Simulation summary

With r²SCAN+rVV10, we obtain for the etch step (*Ge)(*GeH)Ge(OH)2 + H2O(g) + NH3(g) → (*Ge)Ge(OH)3 + *GeH2 + NH3(g) (H2O breaking the Ge-Ge chain bond, with NH3 as the proton's relay; once the site has reacted with 1 H2O) on hydrogen-terminated germanium (110) with one Ge-H bond per top-layer atom (1.36 nm² cell) (remark: its k-points omit Γ, so the gap may be too wide) an E_LUMO of the reacted slab (E_vac = 0, any gas product removed) of -3.19 eV.